Computed values

The point defect Ti_Al in cubic In3AlAs4 in #215 (an ordered alloy, with the pure elements as reservoirs) was studied in r2SCAN+rVV10 with HSE06 band edges (remark: not checked against measurements), where its formation energy with Fermi level in mid gap equals 0.30 eV and its most stable charge with Fermi level in mid gap equals 1 e. Within harmonic transition-state theory on rev-vdW-DF2, formation of cyclo[CH2CH2CHCHCH]* and H* from cyclo[CH2CH2CH2CHCH]* on the NiSi(111) facet with Ni/Si termination (remark: this method missed its lab check on barriers) is found to have a log10 of the forward rate constant in s⁻¹ (200 °C) of 2.7, a log10 of the forward rate constant in s⁻¹ (300 °C) of 4.6, a log10 of the forward rate constant in s⁻¹ (400 °C) of 6.0, a log10 of the backward rate constant in s⁻¹ (300 °C, per site at unit coverages) of -1.2 and a log10 of the reaction probability per collision from the gas (300 °C) of 0.0.